Computed values

polar orthorhombic (Pca21) Hf0.5Zr0.5O2 with Ti on 6.25% of the cation sites, clamped to the polar phase's (001) plane at -3% biaxial strain, in its own lowest orientation, one quasi-random Hf15Zr15Ti2O64 cell by r²SCAN+rVV10 -> mean Bader charge of Ti 2.35 e, mean Bader charge of Hf 2.73 e, mean Bader charge of Zr 2.69 e, mean Bader charge of O -1.34 e